Relaxed structures from a DFT study of In on Pt's site at the 1/2⟨110⟩ edge dislocation in Pt (Fm-3m)

They can include metastable forms and reference structures, such as a clean host or a free molecule. Learned potentials proposed many of the starting structures, and made any amorphous part.

The defect in the perfect supercell (InPt287), relaxed in PBEsol with the first 48 atoms held:
288
Lattice="22.173 0 0 11.0865 20.3671 0 0 0 9.6012" pbc="T T T"
Pt 5.543 6.789 0
Pt 8.315 6.789 0
Pt 11.087 6.789 0
Pt 13.858 6.789 0
Pt 9.701 2.263 0.8
Pt 18.016 9.052 0.8
Pt 20.787 9.052 0.8
Pt 23.559 9.052 0.8
Pt 20.787 15.841 0.8
Pt 8.315 4.526 1.6
Pt 11.087 4.526 1.6
Pt 19.401 11.315 1.6
Pt 22.173 11.315 1.6
Pt 9.701 0 2.4
Pt 6.929 6.789 2.4
Pt 9.701 6.789 2.4
Pt 12.472 6.789 2.4
Pt 20.787 13.578 2.4
Pt 16.63 9.052 3.2
Pt 19.401 9.052 3.2
Pt 22.173 9.052 3.2
Pt 24.945 9.052 3.2
Pt 9.701 4.526 4.001
Pt 20.787 11.315 4.001
Pt 5.543 6.789 4.801
Pt 8.315 6.789 4.801
Pt 11.087 6.789 4.801
Pt 13.858 6.789 4.801
Pt 9.701 2.263 5.601
Pt 18.016 9.052 5.601
Pt 20.787 9.052 5.601
Pt 23.559 9.052 5.601
Pt 20.787 15.841 5.601
Pt 8.315 4.526 6.401
Pt 11.087 4.526 6.401
Pt 19.401 11.315 6.401
Pt 22.173 11.315 6.401
Pt 9.701 0 7.201
Pt 6.929 6.789 7.201
Pt 9.701 6.789 7.201
Pt 12.472 6.789 7.201
Pt 20.787 13.578 7.201
Pt 16.63 9.052 8.001
Pt 19.401 9.052 8.001
Pt 22.173 9.052 8.001
Pt 24.945 9.052 8.001
Pt 9.701 4.526 8.801
Pt 20.787 11.315 8.801
Pt 0.009 0.015 0.002
Pt 5.549 0.002 0.001
Pt 8.317 0.003 0.001
Pt 11.085 0.002 0.002
Pt 13.853 0.002 0.001
Pt 19.394 0.014 0.002
Pt 16.629 6.792 -0.001
Pt 8.315 13.576 0.004
Pt 11.088 13.576 0.004
Pt 13.858 13.577 -0.001
Pt 16.63 13.578 0
Pt 19.401 13.577 0
Pt 22.173 13.577 0
Pt 24.944 13.577 0
Pt 27.717 13.576 0
Pt 1.399 2.284 0.804
Pt 4.161 2.266 0.801
Pt 6.93 2.264 0.801
Pt 12.472 2.264 0.801
Pt 15.241 2.265 0.801
Pt 18.004 2.282 0.805
Pt 20.788 2.266 0.796
Pt 6.929 9.052 0.802
Pt 9.701 9.051 0.802
Pt 12.473 9.052 0.801
Pt 15.244 9.054 0.8
Pt 26.331 9.054 0.8
Pt 9.701 15.828 0.811
Pt 12.475 15.841 0.801
Pt 15.248 15.841 0.798
Pt 18.018 15.841 0.799
Pt 23.556 15.84 0.8
Pt 26.326 15.84 0.799
Pt 29.1 15.841 0.802
Pt 2.778 4.537 1.603
Pt 5.546 4.528 1.601
Pt 13.856 4.527 1.601
Pt 16.624 4.536 1.603
Pt 19.4 4.532 1.596
Pt 22.174 4.532 1.596
Pt 8.315 11.312 1.604
Pt 11.087 11.312 1.604
Pt 13.858 11.316 1.601
Pt 16.629 11.316 1.6
Pt 24.945 11.316 1.6
Pt 27.717 11.315 1.601
Pt 11.096 18.106 1.611
Pt 13.867 18.105 1.592
Pt 16.637 18.105 1.599
Pt 19.404 18.105 1.602
Pt 22.171 18.105 1.603
Pt 24.938 18.104 1.6
Pt 27.709 18.104 1.592
Pt 30.481 18.105 1.611
Pt 1.389 0.004 2.396
Pt 4.159 0.001 2.398
Pt 6.93 0.002 2.402
Pt 12.472 0.001 2.402
Pt 15.244 0 2.398
Pt 18.014 0.002 2.397
Pt 20.788 0.001 2.399
Pt 4.159 6.791 2.4
Pt 15.243 6.791 2.401
Pt 18.015 6.792 2.4
Pt 20.787 6.791 2.398
Pt 23.559 6.793 2.4
Pt 9.701 13.56 2.419
Pt 12.471 13.577 2.403
Pt 15.242 13.58 2.399
Pt 18.015 13.578 2.4
Pt 23.559 13.578 2.4
Pt 26.332 13.579 2.4
Pt 29.104 13.577 2.403
Pt 2.774 2.266 3.201
Pt 5.544 2.264 3.202
Pt 8.316 2.264 3.201
Pt 11.087 2.263 3.201
Pt 13.858 2.263 3.202
Pt 16.628 2.266 3.201
Pt 19.4 2.266 3.193
Pt 22.175 2.266 3.193
Pt 8.314 9.049 3.202
Pt 11.088 9.049 3.202
Pt 5.543 9.051 3.2
Pt 13.859 9.051 3.2
Pt 11.088 15.842 3.203
Pt 13.861 15.841 3.2
Pt 16.631 15.841 3.199
Pt 19.402 15.841 3.2
Pt 22.173 15.841 3.201
Pt 24.944 15.841 3.2
Pt 27.714 15.84 3.201
Pt 30.486 15.841 3.203
Pt 4.16 4.527 4.003
Pt 6.93 4.526 4.001
Pt 12.472 4.526 4.001
Pt 15.242 4.527 4.003
Pt 18.015 4.529 3.998
Pt 20.787 4.536 3.991
Pt 23.559 4.529 3.998
Pt 6.929 11.312 4.003
Pt 9.701 11.305 4.01
Pt 12.473 11.312 4.003
Pt 15.246 11.314 3.998
Pt 18.016 11.315 4
Pt 23.558 11.315 4
Pt 26.329 11.314 3.998
Pt 12.498 18.105 4
Pt 15.251 18.104 4
Pt 18.016 18.104 4
Pt 20.787 18.104 4.001
Pt 23.559 18.104 4.001
Pt 26.323 18.104 4.001
Pt 29.077 18.104 4
Pt 31.874 18.104 4
Pt 0.003 0 4.797
Pt 2.775 0.001 4.8
Pt 5.544 0 4.801
Pt 8.316 0 4.801
Pt 11.086 0 4.801
Pt 13.858 0 4.802
Pt 16.627 0 4.8
Pt 19.4 -0.001 4.798
Pt 16.629 6.79 4.801
Pt 19.401 6.792 4.799
Pt 22.174 6.792 4.799
Pt 24.945 6.79 4.801
Pt 8.313 13.575 4.807
Pt 11.088 13.575 4.807
Pt 13.86 13.575 4.799
Pt 16.63 13.578 4.799
Pt 19.401 13.578 4.8
Pt 22.172 13.578 4.8
Pt 24.944 13.577 4.799
Pt 27.714 13.575 4.8
Pt 1.384 2.264 5.597
Pt 4.156 2.261 5.601
Pt 6.929 2.263 5.601
Pt 12.473 2.263 5.601
Pt 15.246 2.261 5.602
Pt 18.018 2.264 5.598
Pt 20.787 2.281 5.582
Pt 6.929 9.048 5.601
Pt 12.473 9.049 5.601
Pt 9.701 9.05 5.603
Pt 15.245 9.05 5.6
Pt 26.33 9.05 5.601
Pt 9.7 15.84 5.601
Pt 12.474 15.839 5.604
Pt 15.244 15.841 5.602
Pt 18.016 15.84 5.599
Pt 23.558 15.839 5.599
Pt 26.33 15.84 5.603
Pt 29.1 15.838 5.604
Pt 2.771 4.526 6.4
Pt 5.543 4.525 6.401
Pt 13.859 4.525 6.401
Pt 16.63 4.525 6.4
Pt 19.401 4.529 6.397
Pt 22.173 4.529 6.397
Pt 8.314 11.309 6.405
Pt 11.088 11.309 6.405
Pt 13.864 11.305 6.398
Pt 16.632 11.314 6.399
Pt 24.942 11.313 6.4
Pt 27.71 11.304 6.398
Pt 11.094 18.104 6.389
Pt 13.866 18.104 6.409
Pt 16.636 18.104 6.401
Pt 19.403 18.104 6.398
Pt 22.171 18.103 6.399
Pt 24.938 18.103 6.402
Pt 27.707 18.103 6.409
Pt 30.478 18.103 6.389
Pt 1.388 0.001 7.199
Pt 4.162 0.001 7.202
Pt 6.933 0.001 7.201
Pt 12.47 0 7.202
Pt 15.24 0 7.202
Pt 18.014 0 7.199
Pt 20.787 0.013 7.189
Pt 4.157 6.787 7.201
Pt 15.244 6.787 7.201
Pt 18.015 6.789 7.2
Pt 20.787 6.79 7.199
Pt 23.559 6.79 7.199
Pt 9.701 13.575 7.204
Pt 12.484 13.559 7.196
Pt 15.247 13.576 7.2
Pt 18.016 13.577 7.2
Pt 23.558 13.576 7.2
Pt 26.327 13.575 7.2
Pt 29.09 13.557 7.196
Pt 2.771 2.265 8.001
Pt 5.544 2.264 8.001
Pt 8.315 2.264 8.001
Pt 11.087 2.264 8.001
Pt 13.858 2.263 8.001
Pt 16.63 2.264 8.002
Pt 19.401 2.265 7.997
Pt 22.174 2.265 7.997
Pt 5.543 9.049 8.002
Pt 13.859 9.049 8.002
Pt 8.315 9.05 8.004
Pt 11.087 9.051 8.004
Pt 11.095 15.827 7.998
Pt 13.861 15.839 8.004
Pt 16.635 15.839 8
Pt 19.403 15.839 7.999
Pt 22.171 15.838 8
Pt 24.939 15.838 8
Pt 27.712 15.838 8.004
Pt 30.48 15.827 7.999
Pt 4.158 4.527 8.802
Pt 6.929 4.527 8.801
Pt 12.473 4.526 8.801
Pt 15.244 4.527 8.802
Pt 18.014 4.53 8.799
Pt 20.787 4.527 8.797
Pt 23.56 4.53 8.798
Pt 6.928 11.311 8.804
Pt 9.701 11.315 8.805
Pt 12.474 11.311 8.803
Pt 15.244 11.314 8.8
Pt 18.015 11.315 8.801
Pt 23.559 11.315 8.801
Pt 26.331 11.314 8.801
Pt 12.488 18.106 8.802
Pt 15.27 18.104 8.801
Pt 18.031 18.105 8.8
Pt 20.787 18.104 8.801
Pt 23.544 18.104 8.802
Pt 26.305 18.104 8.801
Pt 29.087 18.103 8.8
In 31.874 18.104 8.801
Pt 2.776 0.004 9.598
Pt 16.627 0.002 9.598
Pt 19.401 6.791 9.598
Pt 22.173 6.791 9.599
Pt 24.945 6.792 9.6
